Calculated properties

rev-vdW-DF2 gives c-CH₂CHCHCH₂CHCHCHCH/Cu(111) a d(C_ads–Cu_surf), shortest of 2.21 angstrom and a r_max(C–C), adsorbate-internal bonds of 1.51 angstrom.